Calculated properties

According to GGA-PBEsol, a gold substitutional on platinum (Au_Pt) in Cs3PtH5 (P4/mbm) (1 in 4) has an energy of substitution of 1.9 eV.
At the HSE06 hybrid DFT level, a phosphorus substitutional on selenium (P_Se) (next to 1 Rh and 2 Sb) in a sheet of RhSbSe4 (1 in 24) (remark: doubtful: it includes the strain energy of another functional's geometry) shows an energy of substitution of 1.6 eV.
According to BEEF-vdW, a sulfur substitutional on bromine (S_Br) (3-fold site) in ordered Cs0.6Li0.4Br (Cm) (1 in 15) (remark: doubtful: it includes the strain energy of another functional's geometry) has an energy of substitution of 2.6 eV.
According to DFT-LDA, a germanium substitutional on selenium (Ge_Se) (site 2 of 2) in NbSe2 (P6_3/mmc) (1 in 32) (remark: doubtful: it includes the strain energy of another functional's geometry) has an energy of substitution of 2.1 eV.
At the HSE06 hybrid DFT level, a nitrogen substitutional on oxygen (N_O) (site 2 of 4) in Ba3ZrTa2O9 (P4/mmm) (1 in 18) shows an energy of substitution of 2.4 eV.
According to PET-OMat-S (machine-learned potential), an yttrium substitutional on lanthanum (Y_La) in LaRh2PtB (P2/m) (1 in 6) has an energy of substitution of -0.5 eV.
According to DFT-LDA, Pb substituting for Ti (8-fold site) in Ti5Si3 (P63/mcm) (1 in 30) (remark: doubtful: it includes the strain energy of another functional's geometry) has an energy of substitution of 4.3 eV.
At the SOGGA level, a niobium substitutional on hafnium (Nb_Hf) in ordered Hf0.5Ti0.5Ag (P4mm) (1 in 8) shows an energy of substitution of 0.7 eV.
At the r2SCAN meta-GGA level, a calcium substitutional on cadmium (Ca_Cd) in wurtzite CdSe (1 in 18) shows an energy of substitution of -2.4 eV.
At the r2SCAN+rVV10 level, a zinc substitutional on platinum (Zn_Pt) in WRhPtNi (I-4m2) (1 in 8) shows an energy of substitution of 0.9 eV.
According to GGA-PBEsol, a lutetium substitutional on platinum (Lu_Pt) in PtN2 (Pa-3) (1 in 8) has an energy of substitution of -1.5 eV.
According to HSE06 hybrid DFT, Co substituting for Cu in CuInTe2 (I-42d) (1 in 8) (remark: doubtful: it includes the strain energy of another functional's geometry) has an energy of substitution of 0.5 eV.